First-principles data

the reaction HCOOH* → HCO* + OH* on Ru(0001) precovered with 2.9 tmm per nm² (1.02 nm² cell, tmm: trimethylenemethane) was studied in harmonic transition-state theory on rev-vdW-DF2 (remark: this method missed its lab check on clean surfaces' barriers; any barrier to entering the layer is left out), where its log10 of the reaction probability per collision from the gas (300 °C, if the layer doesn't block it) equals -1.9.

Within harmonic transition-state theory on r2SCAN+rVV10//rev-vdW-DF2, the dissociation of adsorbed (CH3)3CNH2 into adsorbed CH3C(CH2)(CH3)NH2 and H on F-precovered Rh(111) (9.9 F atoms per nm²) (1.01 nm² surface supercell) (remark: the same calculation in rev-vdW-DF2 missed its lab check on clean surfaces' barriers; any barrier to entering the layer is left out; the slab's lower magnetic state isn't used; may be too fast, as any rise to the separated fragments isn't counted) is found to have a log10 of the reaction probability per collision from the gas (300 °C, if the layer doesn't block it) of 0.0.

the elementary step CH3CH2OH* → CH3CHOH* + H* on CO-covered Mo(110) with 10.7 preadsorbed CO per nm² (1.12 nm² surface supercell) was studied in harmonic transition-state theory on RPBE//rev-vdW-DF2, where its log10 of the reaction probability per collision from the gas (300 °C, if the layer doesn't block it) equals -29.4.

Within harmonic transition-state theory on optB88-vdW//rev-vdW-DF2, the reaction Ir(C2H4)2(acac)* → Ir(C2H4)(acac)* + C2H4* on Ir(111) precovered with 7.4 O per nm² (1.61 nm² cell, acac: acetylacetonate) (remark: the same calculation in rev-vdW-DF2 missed its lab check on clean surfaces' barriers; any barrier to entering the layer is left out; may be too fast, as any rise to the separated fragments isn't counted) is found to have a log10 of the reaction probability per collision from the gas (300 °C, if the layer doesn't block it) of -0.4.